Calculated properties

With r2SCAN meta-GGA, we obtain for CaY2SnN (P4/mmm, #123) a c-axis resistivity scaling figure of merit (ρ0λ) of 23.28 10⁻¹⁶ Ω m².
With r2SCAN meta-GGA, we obtain for MoSiB4 (P6/mmm, #191) (lattice parameters set to MoAlB4 values) a c-axis resistivity scaling figure of merit (ρ0λ) of 7.957 10⁻¹⁶ Ω m².
Calculations on Ni2As (P4/nmm) with r2SCAN meta-GGA yield a c-axis resistivity scaling figure of merit (ρ0λ) of 9.034 10⁻¹⁶ Ω m².
With r2SCAN meta-GGA, we obtain for PtNi3Ge2 (P4mm, #99) a c-axis resistivity scaling figure of merit (ρ0λ) of 33.54 10⁻¹⁶ Ω m².
Calculations on ordered Mg0.5Zn0.5RhGa (P-3m1, #164) with DFT (PBEsol) yield a c-axis resistivity scaling figure of merit (ρ0λ) of 11.38 10⁻¹⁶ Ω m².
Calculations on ordered AgZn0.5Cd0.5 (I-4m2, #119) (lattice parameters set to Ag2ZnIn values) with r2SCAN meta-GGA (remark: doubtful) yield a c-axis resistivity scaling figure of merit (ρ0λ) of 8.863 10⁻¹⁶ Ω m².
With r2SCAN meta-GGA, we obtain for AlB2-type NbB2 (P6/mmm) a c-axis resistivity scaling figure of merit (ρ0λ) of 5.846 10⁻¹⁶ Ω m².
With r2SCAN meta-GGA, we obtain for SrNbIr2Al (I-4m2, #119) a c-axis resistivity scaling figure of merit (ρ0λ) of 17.36 10⁻¹⁶ Ω m².
With r2SCAN meta-GGA, we obtain for YRu2Cu2C (P4/mmm) a c-axis resistivity scaling figure of merit (ρ0λ) of 14.11 10⁻¹⁶ Ω m².
Calculations on NiRu2Al3 (P-3m1, #164) with r2SCAN meta-GGA yield a c-axis resistivity scaling figure of merit (ρ0λ) of 15.87 10⁻¹⁶ Ω m².
With r2SCAN meta-GGA, we obtain for HfZn3 (P4/mmm, #123) a c-axis resistivity scaling figure of merit (ρ0λ) of 12.21 10⁻¹⁶ Ω m².
With DFT (PBEsol), we obtain for MgAu3In2 (P-3m1, #164) (remark: doubtful: it relaxed to a cell whose proportions differ from the given one's by over 8%) a c-axis resistivity scaling figure of merit (ρ0λ) of 10.31 10⁻¹⁶ Ω m².
With r2SCAN meta-GGA, we obtain for SrZn2InGa (I4mm, #107) a c-axis resistivity scaling figure of merit (ρ0λ) of 13.13 10⁻¹⁶ Ω m².
With r2SCAN meta-GGA, we obtain for BaCaAuGa (R3m, #160) a c-axis resistivity scaling figure of merit (ρ0λ) of 34.35 10⁻¹⁶ Ω m².
With r2SCAN meta-GGA, we obtain for Nb3Ag2 (I4/mmm) a c-axis resistivity scaling figure of merit (ρ0λ) of 13.51 10⁻¹⁶ Ω m².
With DFT (PBEsol), we obtain for ordered Ta0.5Nb0.5TiC (P3m1, #156) (lattice parameters set to TaNbMo2C2 values) a c-axis resistivity scaling figure of merit (ρ0λ) of 9.036 10⁻¹⁶ Ω m².
Calculations on Y2Rh3Zn (R-3m) with r2SCAN meta-GGA yield a c-axis resistivity scaling figure of merit (ρ0λ) of 11.37 10⁻¹⁶ Ω m².
With DFT (PBEsol), we obtain for Hf2SnAs3 (P-4m2) (on the lattice of Hf2GeAs3) (remark: doubtful) a c-axis resistivity scaling figure of merit (ρ0λ) of 44.67 10⁻¹⁶ Ω m².
With r2SCAN meta-GGA, we obtain for Sr2Zn3Ge (R-3m, #166) a c-axis resistivity scaling figure of merit (ρ0λ) of 9.528 10⁻¹⁶ Ω m².
Calculations on SrCuGe (P-6m2, #187) with DFT (PBEsol) (remark: doubtful: two programs disagree under PBEsol) yield a c-axis resistivity scaling figure of merit (ρ0λ) of 33.56 10⁻¹⁶ Ω m².
With r2SCAN meta-GGA, we obtain for IrCuGa4 (P4/mmm, #123) a c-axis resistivity scaling figure of merit (ρ0λ) of 9.645 10⁻¹⁶ Ω m².
With r2SCAN meta-GGA, we obtain for HfRhCuSi2 (I-4m2, #119) a c-axis resistivity scaling figure of merit (ρ0λ) of 14.20 10⁻¹⁶ Ω m².
Calculations on HfTaB4 (P6/mmm) (on the lattice of HfZrB4) with r2SCAN meta-GGA yield a c-axis resistivity scaling figure of merit (ρ0λ) of 9.856 10⁻¹⁶ Ω m².
With r2SCAN meta-GGA, we obtain for PtPdNi2Si2 (P4mm) (+0.8% uniaxial strain along [001]) a c-axis resistivity scaling figure of merit (ρ0λ) of 34.33 10⁻¹⁶ Ω m², a ΔE vs. the undeformed cell of 0.698 meV/atom and a uniaxial normal stress (compression negative) of 2.109 GPa.